Within HSE06, Zr3Al3N (Fd-3m) is found to have a net magnetic moment μ of 0.0 μB/atom.